{"compound": "amorphous Ga₂O₃ (a-Ga₂O₃)", "system": "Ga atom (bonded to 4 O and 1 H; to 5 O without the defect; 1.81 Å from the defect) at an O vacancy with one H 2.6 Å away (charge -1; as H on metal; the missing O was bonded to 4 Ga; the metals nearest to the vacant site are Ga at 1.5 Å, Ga at 1.8 Å, Ga at 2.3 Å, Ga at 2.3 Å and Ga at 3.3 Å)", "method": "HSE06 on r2SCAN geometries", "remark": "such values missed their lab check; a learned potential made the glass; metals trap two of the electrons", "C_Q(⁷¹Ga) [MHz]": -13.2}
{"compound": "amorphous Ga-Zn oxide (Ga:Zn = 5:1)", "system": "Ga atom (bonded to 5 O at 1.85 to 2.05 Å), defect-free, quenched sample 8", "method": "LAK on r2SCAN geometries", "remark": "such values missed their lab check; a learned potential made the glass", "C_Q(⁷¹Ga) [MHz]": 4.7}
{"compound": "non-crystalline InGaZnO₄ formed by cooling at 3 kelvin per picosecond", "system": "Ga atom (bonded to 5 O; to 4 O without the defect; 3.25 Å from the defect) at an O vacancy with one H 3.6 Å away (charge -1; as H on metal; the missing O was bonded to 2 In and 1 Zn; the metals nearest to the vacant site are Zn at 1.4 Å, Ga at 1.5 Å, In at 2.4 Å, Zn at 2.9 Å and Zn at 3.5 Å)", "method": "DFT (r2SCAN)", "remark": "such values missed their lab check; a learned potential made the glass; metals trap two of the electrons, and in HSE06 such forms are almost never as stable as charge +1", "C_Q(⁷¹Ga) [MHz]": 12.2, "EFG asymmetry parameter η": 0.68}
{"compound": "a-GaZnO (Ga:Zn = 1:1)", "system": "Ga atom (bonded to 4 O; 3.89 Å from the defect) at an O vacancy (charge +2; the missing O was bonded to 2 Ga and 1 Zn; nearest metals Ga at 1.8 Å, Zn at 2.5 Å, Ga at 2.6 Å, Ga at 2.7 Å and Ga at 3.4 Å)", "method": "HSE06 on r2SCAN geometries", "remark": "such values missed their lab check; a learned potential made the glass; includes a lasting rearrangement of the glass", "C_Q(⁷¹Ga) [MHz]": -20.3}
{"compound": "a-GaZnO (Ga:Zn = 1:5)", "system": "Ga atom (bonded to 4 O; 3.53 Å from the defect) at an O vacancy holding one H (charge -1; as H on metal; the missing O was bonded to 2 Ga and 1 Zn; nearest metals Ga at 1.6 Å, Zn at 2.0 Å, Ga at 2.9 Å, Zn at 3.0 Å and Zn at 3.3 Å)", "method": "LAK on r2SCAN geometries", "remark": "such values missed their lab check; a learned potential made the glass; metals trap two of the electrons, and in HSE06 such forms are almost never as stable as charge +1", "C_Q(⁷¹Ga) [MHz]": -17.3}
{"compound": "amorphous mixed oxide of indium, gallium and zinc in the atomic proportions 2:3:1", "system": "Ga atom (neighbours O at 1.88, 1.90 and 1.90 Å; H at 1.53 Å; nearest metal Ga at 3.06 Å; 1.53 Å from the defect) at interstitial H (charge -1; as H on metal; nearest metals Ga at 1.5 Å, Ga at 2.4 Å, Ga at 2.8 Å, Ga at 3.1 Å and Ga at 3.3 Å)", "method": "HSE06 on r2SCAN geometries", "remark": "such values missed their lab check; a learned potential made the glass; usually not the lowest form at this charge; includes a lasting rearrangement of the glass", "C_Q(⁷¹Ga) [MHz]": -36.4, "EFG asymmetry parameter η": 0.42}
{"compound": "a-InGaO (In:Ga = 1:5)", "system": "Ga atom (bonded to 4 O; 3.96 Å from the defect) at an O vacancy (charge 0; the missing O was bonded to 3 Ga; nearest metals Ga at 1.9 Å, Ga at 2.2 Å, Ga at 2.4 Å, Ga at 2.6 Å and Ga at 3.9 Å)", "method": "LAK on r2SCAN geometries", "remark": "such values missed their lab check; a learned potential made the glass", "C_Q(⁷¹Ga) [MHz]": 32.5}
{"compound": "a-InGaO (In:Ga = 1:2)", "system": "Ga atom (bonded to 4 O; 4.00 Å from the defect) at interstitial H (charge -1; as H on metal; nearest metals Ga at 1.5 Å, In at 2.7 Å, Ga at 2.8 Å, Ga at 3.5 Å and Ga at 3.6 Å)", "method": "HSE06 on r2SCAN geometries", "remark": "such values missed their lab check; a learned potential made the glass; usually not the lowest form at this charge; includes a lasting rearrangement of the glass; the sign means little, as η is near 1", "C_Q(⁷¹Ga) [MHz]": -22.3}
{"compound": "a-GaZnO (Ga:Zn = 2:1)", "system": "Ga atom (bonded to 4 O; 2.30 Å from the defect) at interstitial H (charge +1; as a hydroxyl; nearest metals Ga at 2.3 Å, Ga at 2.6 Å, Ga at 2.7 Å, Ga at 3.1 Å and Ga at 3.3 Å)", "method": "LAK on r2SCAN geometries", "remark": "such values missed their lab check; a learned potential made the glass; includes a lasting rearrangement of the glass", "C_Q(⁷¹Ga) [MHz]": 18.0}
{"compound": "amorphous mixed oxide of indium, gallium and zinc in the atomic proportions 1:4:1", "system": "Ga atom (with a share of the trapped electrons; neighbours O at 1.86, 1.94 and 2.00 Å; nearest metal Ga at 2.49 Å; 2.25 Å from the defect) at an O vacancy (charge 0; the missing O was bonded to 3 Ga; nearest metals Ga at 2.2 Å, Ga at 2.3 Å, Ga at 2.3 Å, Zn at 2.8 Å and Ga at 3.1 Å)", "method": "HSE06 on r2SCAN geometries", "remark": "such values missed their lab check; a learned potential made the glass; includes a lasting rearrangement of the glass", "C_Q(⁷¹Ga) [MHz]": -23.0, "EFG asymmetry parameter η": 0.63}
{"compound": "amorphous mixed oxide of indium, gallium and zinc in the atomic proportions 3:2:1", "system": "Ga atom (bonded to 4 O; 3.29 Å from the defect) at interstitial H (charge -1; as a hydroxyl; nearest metals Ga at 2.4 Å, Ga at 2.5 Å, In at 2.6 Å, In at 2.9 Å and Ga at 3.3 Å)", "method": "DFT (r2SCAN)", "remark": "such values missed their lab check; a learned potential made the glass; metals trap two of the electrons, and in HSE06 such forms are almost never as stable as charge +1", "C_Q(⁷¹Ga) [MHz]": -9.2, "EFG asymmetry parameter η": 0.79}
{"compound": "amorphous mixed oxide of indium, gallium and zinc in the atomic proportions 3:1:1", "system": "Ga atom (bonded to 4 O; 2.77 Å from the defect) at interstitial H (charge -1; as H on metal; nearest metals In at 1.9 Å, In at 2.2 Å, Ga at 2.8 Å, Zn at 2.9 Å and In at 2.9 Å)", "method": "LAK on r2SCAN geometries", "remark": "such values missed their lab check; a learned potential made the glass; usually not the lowest form at this charge; the sign means little, as η is near 1", "C_Q(⁷¹Ga) [MHz]": -17.0}
{"compound": "amorphous mixed oxide of indium, gallium and zinc in the atomic proportions 1:3:6", "system": "Ga atom (with a share of the trapped electrons; neighbours O at 1.88, 1.92 and 1.93 Å; nearest metal Zn at 2.51 Å; 1.66 Å from the defect) at an O vacancy holding one H (charge -1; as H on metal; the missing O was bonded to 1 In, 1 Ga and 2 Zn; nearest metals Zn at 1.5 Å, Ga at 1.7 Å, Zn at 2.0 Å, In at 2.6 Å and Ga at 3.5 Å)", "method": "DFT (r2SCAN)", "remark": "such values missed their lab check; a learned potential made the glass; metals trap two of the electrons, and in HSE06 such forms are almost never as stable as charge +1", "C_Q(⁷¹Ga) [MHz]": -20.8, "EFG asymmetry parameter η": 0.84}
{"compound": "amorphous In-Ga-Zn oxide (In:Ga:Zn = 1:2:1)", "system": "Ga atom (bonded to 4 O; 2.57 Å from the defect) at an O vacancy holding one H (charge +1; as H on metal; the missing O was bonded to 1 In and 2 Ga; nearest metals Ga at 1.6 Å, Ga at 2.8 Å, In at 2.8 Å, In at 2.9 Å and Zn at 3.2 Å)", "method": "DFT (r2SCAN)", "remark": "such values missed their lab check; a learned potential made the glass", "C_Q(⁷¹Ga) [MHz]": 26.2, "EFG asymmetry parameter η": 0.85}